First-principles data

compound & functional & remark & binding energy of the free neutral atom to the sheet (positive if bound) [eV] \\
\hline
Mo adatom on free-standing monolayer phosphorene & HSE06 & the same atoms are lower as another defect; not checked against measurements & 2.47 \\
F adatom on freestanding monolayer 1T-SnS$_{2}$ & r²SCAN+rVV10 & the same atoms are lower as another defect; not checked against measurements & 1.62 \\